- BaMgTe2 [Pnma]: DFT-r2SCAN mean electron effective mass 0.49 m_e
- Al2CO [P-4m2]: DFT-PBEsol mean electron effective mass 0.25 m_e
- Zn2ScIn3O8 [R-3m]: r2SCAN+D3(BJ)-ATM mean electron effective mass 0.26 m_e
- Fr2Ag2TiTe4 [C222]: DFT-PBEsol mean electron effective mass 0.78 m_e
- Ag2CaSnSe4 [I-42m]: r2SCAN+rVV10 mean electron effective mass 0.17 m_e
- CsMgAuSeS [C2/m]: DFT-r2SCAN mean electron effective mass 0.44 m_e
- AlInW2O8 [P-3m1]: DFT-r2SCAN (remark: doubtful) mean electron effective mass 2.44 m_e
- Sn3As2P [C2/m]: SCAN+rVV10 (remark: doubtful: the gap is so narrow that the bands may be inverted) mean electron effective mass 0.08 m_e
- Cs2AgCl7 [I4/mmm]: DFT (LDA) mean electron effective mass 0.21 m_e
- Cd5SSe2Te2 [R3m]: DFT-r2SCAN mean electron effective mass 0.09 m_e
- LiCa2AgCl6 [R3]: r2SCAN+D4 mean electron effective mass 0.52 m_e
- Sr2SnPbBr8 [C2/m]: MS1 mean electron effective mass 0.75 m_e
- CaZnSiTe4 [I-4]: LAK mean electron effective mass 1.39 m_e
- Zn3Cd2HgTe6 [P3m1]: DFT-PBEsol mean electron effective mass 0.04 m_e
- Al3GaSe6 [Cm]: DFT-r2SCAN mean electron effective mass 0.42 m_e
- CaAg2GeS4 [I222]: DFT-r2SCAN mean electron effective mass 0.27 m_e
- FrRb3Br4 [Cmmm]: DFT-PBEsol mean electron effective mass 0.35 m_e
- Mg5S4Se [I4/mmm]: DFT-PBEsol (remark: doubtful) mean electron effective mass 0.33 m_e
- half-Heusler TaIrGe: SCAN+rVV10 mean electron effective mass 0.27 m_e
- Pd2SiGeS8 [P-1]: r2SCAN+rVV10 (remark: doubtful) mean electron effective mass 0.55 m_e
- Ag2Al2STe3 [C2]: DFT-PBEsol mean electron effective mass 0.13 m_e
- Ca4SbTe2Cl [I4/mmm]: DFT-r2SCAN (remark: doubtful) mean electron effective mass 0.39 m_e
- SrGa2S2Se2 [Cccm]: SG4 mean electron effective mass 0.41 m_e
- Cs2KYNb2O8 [P3m1]: DFT (LDA) mean electron effective mass 0.93 m_e